Simulation summary

Formula & Space group & Case & Method & Remark & Result \\
\hline
Zr3Ga5 & Cmcm & (100) surface, 8.8 Å film & GGA-PBEsol & - & density of states within about 0.2 eV of the Fermi level 0.565 states/eV per atom \\
tetragonal Ca2Zn7Al & P-4m2 & Sc replacing Ca, substitution level 1/8 & GGA-PBEsol & - & density of states within about 0.4 eV of the Fermi level 0.437 states/eV per atom \\
PdZnF6 & R-3 & (11-20) surface, 7.5 Å film & r²SCAN & - & ionization potential 8.96 eV \\
tetragonal TiRu3RhAl3 & P4mm & (110) surface plane, 10.6 Å thick film & SG4 & doubtful: it includes the strain energy of another functional's geometry & surface energy 2.62 J/m² \\